DFT results

hybrid DFT (HSE06) predicts that CeI2O6F2 in Pna2_1, #33 has a calculated least direct gap of 2.83 eV, a calculated band gap with spin-orbit coupling of 2.68 eV and a calculated least direct gap with spin-orbit coupling of 2.68 eV.

r2SCAN+rVV10 gives RbGeI3 in P212121 an electron mass (along a) of 0.22 m_e, an electron mass (along b) of 1.1 m_e and an electron mass (along c) of 40 m_e.

r2SCAN+U gives Ni2ZnAsO6 in P1, #1 an electrons per atom (filled shells, Zn 3d) of 9.9, a band centre from the valence band top (filled shells, Zn 3d) of -4.83 eV, an electrons per atom (filled shells, Ni 3d) of 8.1, a band centre from the valence band top (filled shells, Ni 3d) of -3.12 eV, an electrons per atom (filled shells, As 4s) of 0.7 and a band centre from the valence band top (filled shells, As 4s) of -9.91 eV.

r2SCAN+U gives YCo2CmO6 in Pmc2_1, #26 a nearest neighbours (Co–O) of 1.91 Å, a nearest neighbours (Y–O) of 2.26 Å and a nearest neighbours (Cm–O) of 2.30 Å.